Calculated properties

compound & symmetry & case & method & surface energy [J/m2] \\
\hline
(110)-oriented tetragonal ordered Hf$_{0.5}$Ti$_{0.5}$Se$_{2}$ surface & I4$_{1}$/amd, no. 141 & 9.3 Å thick film & DFT-PBEsol & 0.25 \\